DFT results

Formula; Symmetry; Case; Method; Lattice constant a [Å]; Lattice constant c [Å]; Density [g/cm³]; Mean distance to the nearest neighbour [Å]; Shortest distance from Ru to its first shell of neighbours [Å]; Longest distance from Ru to its first shell of neighbours [Å]
MgZrRuIn; P4mm; +1.5% uniaxial strain along [110]; DFT-PBEsol; 3.296; 6.932; 7.311; 2.795; 2.698; 2.823